Relaxed structures from a DFT study of Hf(NH2)CpCl adsorbed on Hf/N-terminated HfN(100)

They can include metastable forms and reference structures, such as a clean host or a free molecule. Learned potentials proposed many of the starting structures, and made any amorphous part.

A slab (C5ClH7Hf41N41), relaxed in rev-vdW-DF2 with the first 40 atoms held:
95
Lattice="10.1277 0 0 0 10.1277 0 0 0 25" pbc="T T F"
N 0.01 0 6
Hf 5.074 0 6
N 3.048 1.013 6
Hf 8.112 1.013 6
Hf 1.023 2.026 6
N 6.087 2.026 6
Hf 4.061 3.038 6
N 9.125 3.038 6
N 2.035 4.051 6
Hf 7.099 4.051 6
Hf 0.01 5.064 6
N 5.074 5.064 6
Hf 3.048 6.077 6
N 8.112 6.077 6
N 1.023 7.089 6
Hf 6.087 7.089 6
N 4.061 8.102 6
Hf 9.125 8.102 6
Hf 2.035 9.115 6
N 7.099 9.115 6
Hf 0.01 0 8.265
N 5.074 0 8.265
Hf 3.048 1.013 8.265
N 8.112 1.013 8.265
N 1.023 2.026 8.265
Hf 6.087 2.026 8.265
N 4.061 3.038 8.265
Hf 9.125 3.038 8.265
Hf 2.035 4.051 8.265
N 7.099 4.051 8.265
N 0.01 5.064 8.265
Hf 5.074 5.064 8.265
N 3.048 6.077 8.265
Hf 8.112 6.077 8.265
Hf 1.023 7.089 8.265
N 6.087 7.089 8.265
Hf 4.061 8.102 8.265
N 9.125 8.102 8.265
N 2.035 9.115 8.265
Hf 7.099 9.115 8.265
Hf 8.094 1.005 10.518
Hf 1.041 2.012 10.512
Hf 4.066 3.003 10.521
Hf 7.097 4.033 10.508
Hf 0.017 5.06 10.527
Hf 3.053 6.077 10.523
Hf 6.083 7.104 10.522
Hf 9.121 8.099 10.513
Hf 2.061 9.117 10.526
Hf 5.073 0.004 10.63
N 3.041 1.007 10.551
N 6.09 2.026 10.569
N 9.132 3.029 10.555
N 2.045 4.044 10.558
N 5.077 5.051 10.56
N 8.107 6.069 10.555
N 1.027 7.093 10.557
N 4.068 8.106 10.582
N 7.093 9.119 10.582
N 0.012 10.124 10.563
Hf 9.133 3.038 12.695
Hf 2.03 4.05 12.701
Hf 5.085 5.044 12.695
Hf 8.13 6.057 12.698
Hf 1.014 7.072 12.707
Hf 0.014 10.118 12.701
N 5.08 0.007 12.831
N 8.152 1.01 12.79
N 1.011 2.021 12.799
Hf 6.116 2.026 12.832
N 4.061 3.041 12.81
N 7.116 4.056 12.79
N 6.105 7.037 12.801
Hf 4.059 8.052 12.798
N 2.008 9.095 12.812
Hf 7.146 9.078 12.787
Hf 3.039 1.006 12.861
N 0.017 5.049 12.857
N 3.054 6.054 12.85
N 9.138 8.087 12.856
N 3.165 0.99 15.078
Hf 5.074 9.958 15.06
H 4.176 6.857 15.295
Cl 6.201 2.076 15.426
H 3.296 1.918 15.499
H 6.835 7.358 15.542
H 2.395 0.544 15.582
C 4.63 7.687 15.842
C 6.037 7.908 16.034
C 3.943 8.552 16.754
H 2.863 8.615 16.867
C 6.193 8.91 17.028
H 7.14 9.32 17.375
C 4.903 9.3 17.479
H 4.69 10.063 18.225

A slab (C5ClH7Hf41N41), relaxed in rev-vdW-DF2 with the first 40 atoms held:
95
Lattice="10.1277 0 0 0 10.1277 0 0 0 25" pbc="T T F"
N 0.01 0 6
Hf 5.074 0 6
N 3.048 1.013 6
Hf 8.112 1.013 6
Hf 1.023 2.026 6
N 6.087 2.026 6
Hf 4.061 3.038 6
N 9.125 3.038 6
N 2.035 4.051 6
Hf 7.099 4.051 6
Hf 0.01 5.064 6
N 5.074 5.064 6
Hf 3.048 6.077 6
N 8.112 6.077 6
N 1.023 7.089 6
Hf 6.087 7.089 6
N 4.061 8.102 6
Hf 9.125 8.102 6
Hf 2.035 9.115 6
N 7.099 9.115 6
Hf 0.01 0 8.265
N 5.074 0 8.265
Hf 3.048 1.013 8.265
N 8.112 1.013 8.265
N 1.023 2.026 8.265
Hf 6.087 2.026 8.265
N 4.061 3.038 8.265
Hf 9.125 3.038 8.265
Hf 2.035 4.051 8.265
N 7.099 4.051 8.265
N 0.01 5.064 8.265
Hf 5.074 5.064 8.265
N 3.048 6.077 8.265
Hf 8.112 6.077 8.265
Hf 1.023 7.089 8.265
N 6.087 7.089 8.265
Hf 4.061 8.102 8.265
N 9.125 8.102 8.265
N 2.035 9.115 8.265
Hf 7.099 9.115 8.265
Hf 5.059 0.01 10.513
Hf 8.136 1.022 10.525
Hf 4.04 3.039 10.519
Hf 7.106 4.054 10.517
Hf 0.012 5.049 10.523
Hf 3.045 6.08 10.52
Hf 6.081 7.093 10.526
Hf 9.131 8.125 10.508
Hf 2.027 9.149 10.521
N 0.008 10.123 10.55
N 3.054 1.021 10.572
Hf 1.022 2.021 10.63
N 6.087 2.029 10.563
N 9.132 3.035 10.579
N 2.03 4.047 10.584
N 5.072 5.059 10.561
N 8.116 6.088 10.554
N 1.019 7.101 10.56
N 4.051 8.113 10.557
N 7.095 9.124 10.556
Hf 6.08 2.034 12.697
Hf 5.078 5.088 12.71
Hf 8.099 6.099 12.695
Hf 1.02 7.106 12.695
Hf 4.065 8.103 12.703
Hf 7.089 9.115 12.694
N 5.09 0.006 12.792
Hf 3.07 1.023 12.834
N 8.073 1.012 12.814
N 1.033 2.023 12.83
N 4.088 3.063 12.788
Hf 9.095 3.078 12.796
Hf 2.054 4.109 12.789
N 7.087 4.068 12.848
N 10.123 5.117 12.801
N 9.112 8.101 12.796
N 2.039 9.114 12.81
Hf 10.121 0.002 12.858
N 3.047 6.098 12.86
N 6.083 7.106 12.856
N 0.098 0.081 15.075
Hf 0.913 2.16 15.059
H 8.423 4.053 15.276
Cl 3.171 1.056 15.43
H 0.701 5.294 15.52
H 0.768 9.546 15.485
H 9.348 10.095 15.589
C 9.291 3.68 15.826
C 0.407 4.375 16.02
C 9.278 2.582 16.745
H 8.465 1.868 16.86
C 1.143 3.687 17.021
H 2.14 3.949 17.369
C 0.364 2.587 17.475
H 0.663 1.86 18.227

A slab (C5ClH7Hf41N41), relaxed in rev-vdW-DF2 with the first 40 atoms held:
95
Lattice="10.1277 0 0 0 10.1277 0 0 0 25" pbc="T T F"
N 0.01 0 6
Hf 5.074 0 6
N 3.048 1.013 6
Hf 8.112 1.013 6
Hf 1.023 2.026 6
N 6.087 2.026 6
Hf 4.061 3.038 6
N 9.125 3.038 6
N 2.035 4.051 6
Hf 7.099 4.051 6
Hf 0.01 5.064 6
N 5.074 5.064 6
Hf 3.048 6.077 6
N 8.112 6.077 6
N 1.023 7.089 6
Hf 6.087 7.089 6
N 4.061 8.102 6
Hf 9.125 8.102 6
Hf 2.035 9.115 6
N 7.099 9.115 6
Hf 0.01 0 8.265
N 5.074 0 8.265
Hf 3.048 1.013 8.265
N 8.112 1.013 8.265
N 1.023 2.026 8.265
Hf 6.087 2.026 8.265
N 4.061 3.038 8.265
Hf 9.125 3.038 8.265
Hf 2.035 4.051 8.265
N 7.099 4.051 8.265
N 0.01 5.064 8.265
Hf 5.074 5.064 8.265
N 3.048 6.077 8.265
Hf 8.112 6.077 8.265
Hf 1.023 7.089 8.265
N 6.087 7.089 8.265
Hf 4.061 8.102 8.265
N 9.125 8.102 8.265
N 2.035 9.115 8.265
Hf 7.099 9.115 8.265
N 3.04 1.007 10.549
Hf 8.093 1.005 10.518
Hf 1.039 2.012 10.511
Hf 4.066 3.003 10.52
Hf 7.096 4.033 10.508
Hf 0.015 5.06 10.526
Hf 3.053 6.078 10.523
Hf 6.082 7.105 10.523
Hf 9.12 8.099 10.513
Hf 2.061 9.117 10.527
Hf 5.072 0.004 10.632
N 6.089 2.026 10.57
N 9.131 3.028 10.555
N 2.045 4.045 10.559
N 5.076 5.051 10.56
N 8.106 6.069 10.556
N 1.026 7.092 10.556
N 4.067 8.105 10.581
N 7.093 9.119 10.584
N 0.011 10.124 10.563
Hf 9.132 3.038 12.695
Hf 2.028 4.049 12.7
Hf 5.085 5.044 12.694
Hf 8.13 6.057 12.698
Hf 1.012 7.073 12.704
Hf 0.013 10.117 12.702
N 5.079 0.008 12.832
N 8.149 1.009 12.79
N 1.008 2.022 12.798
Hf 6.115 2.025 12.834
N 4.061 3.042 12.808
N 7.114 4.056 12.791
N 3.051 6.051 12.842
N 6.103 7.038 12.801
Hf 4.057 8.053 12.801
N 2.006 9.094 12.816
Hf 7.145 9.078 12.79
Hf 3.035 1.008 12.855
N 0.015 5.048 12.857
N 9.136 8.087 12.855
N 3.169 1.033 15.07
Hf 5.051 9.964 15.056
H 4.068 6.872 15.166
Cl 6.217 2.061 15.433
H 3.326 1.971 15.46
H 2.394 0.621 15.594
H 6.724 7.315 15.552
C 4.512 7.692 15.741
C 5.914 7.868 16.019
C 3.798 8.542 16.646
H 2.715 8.628 16.701
C 6.038 8.834 17.053
C 4.733 9.241 17.447
H 6.973 9.205 17.466
H 4.498 9.984 18.206

A slab (C5ClH7Hf41N41), relaxed in rev-vdW-DF2 with the first 40 atoms held:
95
Lattice="10.1277 0 0 0 10.1277 0 0 0 25" pbc="T T F"
N 0.01 0 6
Hf 5.074 0 6
N 3.048 1.013 6
Hf 8.112 1.013 6
Hf 1.023 2.026 6
N 6.087 2.026 6
Hf 4.061 3.038 6
N 9.125 3.038 6
N 2.035 4.051 6
Hf 7.099 4.051 6
Hf 0.01 5.064 6
N 5.074 5.064 6
Hf 3.048 6.077 6
N 8.112 6.077 6
N 1.023 7.089 6
Hf 6.087 7.089 6
N 4.061 8.102 6
Hf 9.125 8.102 6
Hf 2.035 9.115 6
N 7.099 9.115 6
Hf 0.01 0 8.265
N 5.074 0 8.265
Hf 3.048 1.013 8.265
N 8.112 1.013 8.265
N 1.023 2.026 8.265
Hf 6.087 2.026 8.265
N 4.061 3.038 8.265
Hf 9.125 3.038 8.265
Hf 2.035 4.051 8.265
N 7.099 4.051 8.265
N 0.01 5.064 8.265
Hf 5.074 5.064 8.265
N 3.048 6.077 8.265
Hf 8.112 6.077 8.265
Hf 1.023 7.089 8.265
N 6.087 7.089 8.265
Hf 4.061 8.102 8.265
N 9.125 8.102 8.265
N 2.035 9.115 8.265
Hf 7.099 9.115 8.265
Hf 8.109 1.01 10.52
Hf 1.022 2.004 10.519
Hf 4.051 3.024 10.513
Hf 7.096 4.045 10.526
Hf 0.007 5.071 10.517
Hf 3.039 6.101 10.525
Hf 6.064 7.096 10.508
N 4.065 8.1 10.55
Hf 9.139 8.104 10.523
Hf 5.04 10.119 10.521
N 3.04 1.018 10.572
N 6.076 2.016 10.557
N 9.13 3.037 10.56
N 2.032 4.051 10.563
N 5.064 5.06 10.556
N 8.101 6.08 10.554
N 1.026 7.096 10.579
Hf 2.04 9.115 10.63
N 7.088 9.112 10.56
N 0.014 10.123 10.584
Hf 6.086 2.03 12.703
Hf 9.101 3.043 12.71
Hf 2.027 4.045 12.697
Hf 5.074 5.053 12.694
Hf 8.089 6.064 12.694
Hf 7.083 9.112 12.696
N 5.074 0.003 12.811
Hf 10.08 0.018 12.789
Hf 3.038 1.034 12.834
N 0.998 2.053 12.788
N 4.055 3.055 12.792
N 10.121 5.052 12.848
N 3.049 6.038 12.814
Hf 0.982 7.06 12.795
N 6.088 7.076 12.796
N 9.071 8.087 12.802
N 2.038 9.126 12.83
N 8.091 1.012 12.86
N 7.083 4.048 12.856
Hf 4.059 8.085 12.858
N 3.98 8.189 15.076
Hf 1.901 9.005 15.059
H 10.1 6.412 15.266
Cl 3.006 1.135 15.43
H 8.896 8.834 15.54
H 4.643 8.858 15.485
H 4.093 7.311 15.589
C 0.362 7.27 15.821
C 9.815 8.522 16.029
C 1.465 7.233 16.733
H 2.168 6.409 16.835
C 0.392 9.24 17.032
H 0.146 0.109 17.392
C 1.482 8.441 17.473
H 2.218 8.722 18.223
